a-InGaZnO₄ cooled at a rate of 270 × 10¹² K/s, O atom (bonded to 3 Ga; 1.98 Å from the defect) at interstitial H (charge -1; as a hydroxyl; nearest metals Ga at 2.5 Å, Zn at 2.6 Å, Ga at 2.6 Å, In at 2.8 Å and Ga at 3.0 Å) / LAK on r2SCAN geometries (remark: such values missed their lab check; a learned potential made the glass; metals trap two of the electrons, and in HSE06 such forms are almost never as stable as charge +1; includes a lasting rearrangement of the glass) / ¹⁷O quadrupole coupling constant (C_Q): 4.35 MHz